DFT results

Task: estimate the ωB97M-V//ωB97X-D3(BJ) result for the gas-phase dissociation GaMe(NiPr2)⁺ → Ga(NiPr2) + CH3⁺ (remark: not checked against measurements).
Answer: dissociation energy at 0 K 5.32 eV